Simulation summary

[rev-vdW-DF2] monolayer of WSe2 atop a polar In2S3 monolayer isostructural with α-In2Se3, 2×2/√3×√3 supercell rotated by 30°, polar layer strained to match, change as the dipole flips from pointing away from WSe2 to pointing toward it (remark: not checked against measurements; rough, as the gap is nearly or fully closed; sensitive to the choice of valence shells): change in total energy per unit area = 1.33 meV/Å^2
[rev-vdW-DF2] monolayer of ZrSe2 atop a polar Al2Se3 monolayer isostructural with α-In2Se3, 1×1 cell on a 1×1 polar layer, mismatch taken up by the polar layer, as its dipole flips from pointing away from ZrSe2 to pointing at it (remark: not checked against measurements; rough, as the gap is nearly or fully closed; sensitive to the choice of valence shells): change in total energy per unit area = 0.31 meV/Å^2
[r2SCAN+rVV10] monolayer of ZrS2 atop a polar Al2Se3 monolayer isostructural with α-In2Se3, 1×1 cell on a 1×1 polar layer, mismatch taken up by the polar layer, as its dipole flips from pointing away from ZrS2 to pointing at it (remark: not checked against measurements; rough, as the gap is nearly or fully closed): change in total energy per unit area = -0.34 meV/Å^2, change in the electrostatic potential step ΔV (vacuum above minus vacuum below) = 3.418 V, ΔVBO (ZrS2 VBM − polar-layer VBM) = -1.420 eV, CBO change (ZrS2 minus polar layer) = -1.458 eV, relative electrostatic potential shift ΔV_avg (ZrS2 atomic-site average minus polar-layer atomic-site average) = 1.448 V